DFT results

r²SCAN with independent particles and r²SCAN's gap, at long wavelengths run on Ga1 Ge1 H1 Sr1 [No. 156] finished: zero-frequency birefringence at the independent-particle level = 0.634, zero-frequency IPA refractive index n(0) = 3.68